Formula; Symmetry; System; Functional; Formation energy E_f [eV]
HfTiSe4; P-3m1; neutral Se vacancy (next to 3 Ti), 24-atom cell, from the pure elements; rev-vdW-DF2; 2.68